Simulation summary

Crystal  Space group  Method  Result
Ti2Si2O7  No. 12  r2SCAN meta-GGA  net moment 0.00 μB per atom
RbAlP  No. 12  G0W0 with spin-orbit coupling  calculated band gap 1.50 eV